First-principles data

| Formula | Space group | System | Theory | Remark | Result |
|---|---|---|---|---|---|
| gas-phase reaction Al(N(CH3)2)2(MeCp) → Al(cyclo[C(CH2)CHCHCHCH])(N(CH3)2) + HN(CH3)2 | - | - | rev-vdW-DF2//PBE0-D3(BJ) | not checked against measurements | reaction enthalpy Δ<sub>r</sub>H at T = 298 K 205.7 kJ mol⁻¹ |
| O vacancy near the interface of Hf<sub>0.5</sub>Zr<sub>0.5</sub>O<sub>2</sub>/SiO<sub>2</sub> on the (001) surface of Si | - | 1.8 Å into the amorphous Hf0.5Zr0.5O2 from interface 3, the second interface of SiO2 with Hf0.5Zr0.5O2, at a site bonded to 1 Hf + 1 Si | HISS | one site in one model; one charge is only metastable; not converged with the cell's size; a lower structure may be missing; the same calculation in HSE06 missed its lab check | Fermi energy relative to the Si VBM at which charge states +2 and 0 are equally stable -0.37 eV |
| B-Ta<sub>2</sub>O<sub>5</sub> | - | substitutional As on the O site, 8f Wyckoff site, 2 Ta neighbours, mean distance 1.92 Å | r2SCAN with HSE06 band edges | this method missed its lab check on levels | zero-phonon line energy E<sub>ZPL</sub> for capture of a hole by the defect with charge -1 3.50 eV; d<sub>FC</sub> (hole capture, initial charge state -1) 0.77 eV; ⟨ħω⟩ (h⁺ capture, initial q = -1) 58 meV; lower bound on the HR factor for hole capture at charge -1 13.3; classical nonradiative hole-trapping barrier (defect charge -1 before capture) 2.42 eV; emission FWHM at room temperature for hole capture in charge state -1 0.55 eV |
| Pca21-phase HfO<sub>2</sub> in which Zr fills adjacent cation planes normal to a in turn, on 75% of the cation sites | - | Zr<sub>24</sub>Hf<sub>8</sub>O<sub>64</sub> cell, zero applied stress, homogeneous P reversal with polar → spacer and spacer → polar layer transformation | GGA-PBEsol | not checked against measurements; another path to the same state is lower | polarization reversal barrier 102.5 meV per formula unit |
| a-SiO<sub>2</sub> with 4.1 OH/nm² | - | reaction O-H* + (O)2SiH(NMe2)* → (O)3SiH* + HNMe2 (later ligand exchange; following O-H* + SiH(NMe2)3 → O-SiH(NMe2)2* + HNMe2 and then O-H* + O-SiH(NMe2)2* → (O)2SiH(NMe2)* + HNMe2; the grafted Si is bonded to two O of the surface), periodic surface cell, 1.45 nm² | r2SCAN+rVV10 | one patch of a glass that a learned potential made | zero-point energy correction to the activation energy 0.00 eV |
| Ru | P6<sub>3</sub>/mmc | cobalt on a ruthenium site at an I2-type (0001) stacking fault | RPBE on r2SCAN geometries | not checked against measurements; this method finds another magnetic state | E<sub>seg</sub> at the site nearest the fault plane, negative for binding -0.076 eV |
| a shorted capacitor of wurtzite Al0.67Sc0.33N (0001) between Ti-ended TiN(111) electrodes | - | 8 cation planes thick, ordered alloy with zigzag chains of the rarer cation, at +1% biaxial strain, rock-salt TiN strained to fit the film, abrupt single-domain model | r2SCAN+rVV10 | the same calculation in HSE06 missed its lab check | electron Schottky barrier height with polarization pointing away from the interface 0.61 eV; electron injection barrier at the electrode to which the polarization points 1.66 eV; hole Schottky barrier height with polarization pointing away from the interface 2.68 eV; φ<sub>Bp</sub> at the interface where P points from the film into the electrode 1.64 eV |
| amorphous InGaZnO<sub>4</sub> generated with a cooling rate of 3 K/ps | - | O atom (bonded to 1 In, 1 Ga and 2 Zn at 1.82 to 2.24 Å), pristine, quenched model 3 | LAK on r2SCAN geometries | such values missed their lab check; a learned potential made the glass | ¹⁷O quadrupolar coupling constant C_Q 2.07 MHz |
| diamond-cubic Ge | Fd-3m | Bi–vacancy pair (V<sub>Ge</sub>–Bi<sub>Ge</sub>), spin state with total moment 1 μB for defect charge -2 and 0 μB for defect charge -3 | HSE06 | depends on the cell's size; such values missed their lab check | luminescence band width at 0 K for capture of an electron by the defect with charge -2 0.07 eV; emission FWHM at 0 K for hole capture in charge state -3 0.04 eV |
| Al<sub>2</sub>Pt | Fm-3m | one F atom captured by the Al monovacancy | r²SCAN | not checked against measurements; a lower, broken-up form of the interstitial isn't counted | log10 of the vacancy concentration per host atom required to trap 50% of the F at 100 °C -13.5; log10 of the vacancy concentration per host atom required to trap 50% of the F at 400 °C -7.7; log10 of the vacancy concentration per host atom required to trap 50% of the F at 800 °C -4.9 |
| reaction Mo(PhEt)2* → Mo(PhEt)* + PhEt* on Mo(321) | - | PhEt: ethylbenzene | harmonic transition-state theory on optB88-vdW//rev-vdW-DF2 | the same calculation in rev-vdW-DF2 missed its lab check on barriers; the barrier may be too low, as DFT didn't follow the whole path | 200 °C forward rate constant, log10(k/s⁻¹) 10.0; 300 °C forward rate constant, log10(k/s⁻¹) 10.6; 400 °C forward rate constant, log10(k/s⁻¹) 10.9; base-10 logarithm of the per-site reverse rate constant in s⁻¹ at 300 °C and unit coverages 7.7; log₁₀ of the surface reaction probability per collision from the gas phase at 300 °C 0.0 |
| Si2N2O | Cmc21 | F on O's site next to P on Si's site, charge 0, atom: Si with 1 F at 1.59 Å and 3 N at 1.71 Å, 1.6 Å from the defect | r2SCAN ΔSCF | such values missed their lab check; the frozen core may make Si's shifts 10 to 20% too large | Si 2p binding energy shift with respect to the pristine bulk 0.17 eV; initial-state contribution to the Si 2p core-level shift relative to the perfect crystal 0.07 eV; ΔE<sub>B</sub>(Si 2p) due to final-state effects (vs. the pristine host) 0.10 eV |
| the reaction H2O* + O* → 2 OH* on Ru/Si-terminated CsCl-type RuSi(110) | - | - | harmonic transition-state theory on r2SCAN+rVV10//rev-vdW-DF2 | the same calculation in rev-vdW-DF2 missed its lab check on barriers | log10 of the forward rate constant in s⁻¹ at 200 °C, per site at unit coverages 8.1; log10 of the forward rate constant in s⁻¹ at 300 °C, per site at unit coverages 8.6; log10 of the forward rate constant in s⁻¹ at 400 °C, per site at unit coverages 9.0; base-10 logarithm of the per-site reverse rate constant in s⁻¹ at 300 °C and unit coverages 8.9 |
| amorphous porous organosilicate (SiCOH) with a 2:3 molar ratio of methyl groups to silicon (Si<sub>27</sub>C<sub>18</sub>O<sub>45</sub>H<sub>54</sub> structural model) | - | one Cl2 molecule | transition-state theory on r2SCAN+rVV10 | not checked against measurements; the glass is a bond-switching model; may hold only below about 10^4 Pa; for the intact gas, which may also react with the glass; uncertain by an order of magnitude or more; a real film may be far more permeable; in some cells what the saddle joins is unconfirmed, or one of the path's saddles is unconfirmed, so the barrier may be too low, or the top is approximate, as no saddle converged, or a lower path may be missing, or the barrier is only a lower bound for its path | median log10 gas permeability over 5 cells (mol·m⁻¹·s⁻¹·Pa⁻¹, dilute limit, 25 °C) -10.5 |
| gaseous MoO(CH3)F3 | - | - | ωB97X-D3(BJ) | - | molecular dipole moment 1.86 D |
| the gas-phase ion-pair formation e⁻ + Co(SiCl3)(CO)3 → Co(CO)3⁺ + SiCl3⁻ + e⁻ | - | - | r2SCAN-D4//ωB97X-D3(BJ) | not checked against measurements | thermochemical threshold E<sub>th</sub>(0 K) 7.54 eV |
| the gas-phase reaction AgCl(py) → AgCl + pyridine | - | py: pyridine | ωB97M-V//PBE0-D3(BJ) | not checked against measurements | BDE at 298 K 123.9 kJ mol⁻¹; reaction Gibbs free energy at 298 K and 1 bar 80 kJ mol⁻¹; reaction Gibbs free energy at 500 K and 1 bar 48 kJ mol⁻¹; reaction Gibbs free energy at 700 K and 1 bar 17 kJ mol⁻¹ |
| aqueous half-reaction [V(H2O)6]³⁺ + e⁻ ⇌ [V(H2O)6]²⁺ | - | - | ωB97M-V/C-PCM//B3LYP-D4 with no outer waters and a literature proton hydration energy | the same calculation in ωB97M-V/SMD missed its lab check | standard-state reduction potential referenced to SHE 1.37 V |
| hydrogen-passivated silicon (001) 2×1 surface with one buried As atom just under the reaction site | - | reaction H* + H* → H2(g) (recombinative desorption) at neighbouring atoms of two dimers in one row (Si-H and Si-H), periodic surface cell, 2.36 nm² | r2SCAN+rVV10 | - | zero-point energy correction to the activation energy -0.13 eV; ZPE contribution to the reaction energy, taken to the separated products -0.15 eV |
| C atom adsorbed on Ir(111) at an O precoverage of 3.9 nm⁻² | - | cell cross-section 1.03 nm^2 | optB88-vdW//rev-vdW-DF2 | the same calculation in rev-vdW-DF2 missed its lab check on clean surfaces | ΔE<sub>f</sub> [CH<sub>4</sub>(g)/H<sub>2</sub>(g) reference] 1.79 eV; coverage-induced change in adsorption energy from the clean surface (positive if weaker) 0.34 eV |
| vacancy on the Al sublattice at the Lu-terminated (100) facet of Al<sub>2</sub>Lu (C15) | - | lowest-energy termination, no surface reconstruction | r²SCAN | this method missed its lab check on pure metals' adatoms; its lowest form is Lu vacancy plus Lu on Al's site; uses lower magnetic states in which it wasn't relaxed; this ideal face wouldn't be stable in equilibrium | migration energy along the faster of two perpendicular surface directions 1.47 eV; activation energy of diffusion, formation plus migration (along the faster of two perpendicular surface axes, stoichiometric crystal at 300 °C) 1.79 eV; migration barrier counted from the lowest metastable state on its path (along the faster of two perpendicular surface axes) 0.86 eV; activation energy for migration along the slower of two orthogonal surface axes 2.14 eV; activation energy of diffusion, formation plus migration (along the slower of two perpendicular surface axes, stoichiometric crystal at 300 °C) 2.45 eV; migration barrier counted from the lowest metastable state on its path (along the slower of two perpendicular surface axes) 1.53 eV |
| the reaction Rh(chd)* → Rh(cyclo[CH2CHCHCHCHCH])* + H* on Rh(111) | - | chd: 1,3-cyclohexadiene | RPBE//rev-vdW-DF2 | - | forward barrier E<sub>a</sub>,fwd, referenced to the adsorbed reactant 1.04 eV |
| CH3C(O)CHC(CH2)O adsorbed on Ni(111) | - | - | rev-vdW-DF2 | this method missed its lab check | energy of formation from CH<sub>4</sub>(g), H<sub>2</sub>O(g) and H<sub>2</sub>(g) 4.73 eV |
| N + As system (two neutral atoms in free space) | - | lowest-energy state found, zero impact parameter, as a function of c.m. collision energy | scalar-relativistic ωB97M-V | not checked against measurements | turning-point distance for a collision energy of 1000 eV 0.3884 angstrom; turning-point distance for a collision energy of 3000 eV 0.2432 angstrom |
| F-loss channel forming WF<sub>5</sub>⁻ in DEA to gaseous WF<sub>6</sub> | - | - | PBE0-D3(BJ)//ωB97X-D3(BJ) | not checked against measurements | thermochemical threshold E<sub>th</sub>(0 K) 2.71 eV |
| gaseous Al(C2H5)3 | - | 10 Pa in 100 Pa N<sub>2</sub> | CCSD(T)//PBE0-D3(BJ) | not checked against measurements | log10 of the equilibrium share of formula units existing as monomer at 100 °C 0.0; log10 of the equilibrium share of formula units existing as monomer at 200 °C 0.0; log10 of the equilibrium share of formula units existing as monomer at 300 °C 0.0; log10 of the equilibrium share of formula units existing as monomer at 400 °C 0.0 |
| P42/nmc HfO<sub>2</sub> with 6.25 cation% Si layered plane by plane into adjacent cation planes normal to the polar phase's b-axis | - | Hf<sub>30</sub>Si<sub>2</sub>O<sub>64</sub> cell at its equilibrium lattice parameters | GGA-PBEsol | the same calculation in r2SCAN+rVV10 missed its lab check | energy above the polar orthorhombic phase (Pca2_1) -27.2 meV per formula unit |
| CH<sub>3</sub>CO(a) → CH<sub>2</sub>CO(a) + H(a) on the W(110) facet | - | - | harmonic transition-state theory on optB88-vdW//rev-vdW-DF2 | the same calculation in rev-vdW-DF2 missed its lab check on barriers | 200 °C forward rate constant, log10(k/s⁻¹) 8.6; 300 °C forward rate constant, log10(k/s⁻¹) 9.3; 400 °C forward rate constant, log10(k/s⁻¹) 9.7; base-10 logarithm of the per-site reverse rate constant in s⁻¹ at 300 °C and unit coverages 7.2 |
| amorphous In-Ga-Zn oxide (In:Ga:Zn = 5:1:3) | - | O atom (bonded to 2 In and 2 Zn; 2.93 Å from the defect) at interstitial H (charge +1; as a hydroxyl; nearest metals Zn at 2.3 Å, In at 2.6 Å, In at 2.7 Å, In at 2.8 Å and In at 2.9 Å) | HSE06 on r2SCAN geometries | such values missed their lab check; a learned potential made the glass | ¹⁷O quadrupolar coupling constant C_Q 1.07 MHz |
| reaction Sc(CH<sub>3</sub>NCH<sub>2</sub>)* → Sc* + CH<sub>3</sub>NCH<sub>2</sub>* on Al/Sc-terminated Al<sub>3</sub>Sc(111) | - | - | harmonic transition-state theory on optB88-vdW//rev-vdW-DF2 | the same calculation in rev-vdW-DF2 missed its lab check on barriers; the saddle is mainly another motion than the bond's breaking | 200 °C forward rate constant, log10(k/s⁻¹) 2.4; 300 °C forward rate constant, log10(k/s⁻¹) 4.2; 400 °C forward rate constant, log10(k/s⁻¹) 5.4; base-10 logarithm of the per-site reverse rate constant in s⁻¹ at 300 °C and unit coverages 8.5 |
| bare alpha-Al<sub>2</sub>O<sub>3</sub> (0001) | - | surface Al atom (bonded to H and 3 O; 0.7 Å above the adsorbate-free surface's top heavy atom) beside reacted SiH2I2 (split into SiH (on O), H (on Al) and 2 × I (on Al)), 0.73 nm⁻² coverage | r2SCAN ΔSCF on r2SCAN+rVV10 geometries | its lab check passed, but had no case like this; its calibration, in a metal, may not carry over; other products may be lower | BE(Al 2p3/2) relative to E<sub>vac</sub> of the surface prior to adsorption (single-line experimental calibration) 77.72 eV |
| antipolar orthorhombic (Pbca) ZrO<sub>2</sub> doped with 6.25 cat.% Er, charge-compensated by oxygen vacancies on 1.56% of the O sites | - | zero external stress, random alloy modelled by one Zr<sub>30</sub>Er<sub>2</sub>O<sub>63</sub> SQS | r²SCAN | not checked against measurements | energy above the polar orthorhombic phase (Pca2_1) -5.7 meV per formula unit |